monoclinic HfO2 (P21/c), Ba on Hf's site next to interstitial F, charge -3, on the O site with 3 Hf at 2.04 to 2.14 Å / r2SCAN meta-GGA / O QTAIM charge (single atom, 3.0 Å from the defect centre, higher-valued of 2 site types there): -1.27 e / Bader atomic charge at a single O site (distance to defect centre: 3.1 Å): -1.34 e / Bader atomic charge at a single O site (distance to defect centre: 3.2 Å): -1.33 e / Bader atomic charge at a single O site (distance to defect centre: 3.3 Å): -1.26 e / Bader atomic charge at a single O site (distance to defect centre: 3.5 Å): -1.35 e / Bader atomic charge at a single Hf site (distance to defect centre: 3.5 Å): 2.66 e